Simulation summary

extra O atom at an interstitial site near the amorphous ZrO2/amorphous Al2O3 interface, 2.7 Å from interface 1 in a-ZrO2, coordinated by 1 Al and 1 O in the +2 charge state and by 3 Al in the -2 charge state
functional: HISS
remark: one site in one model; a metastable level in HSE06; includes a wider rearrangement of the stack; the defect moves or rebonds away from this site; not converged with the cell's size; its depth differs with its charge; the same calculation in HSE06 missed its lab check
thermodynamic transition level ε(0/-1) relative to the valence band maximum of amorphous ZrO2: 2.89 eV